- Y2In2Se (R-3m): r2SCAN+SOC density of states within about 0.2 eV of the Fermi level 0.225 states/eV per atom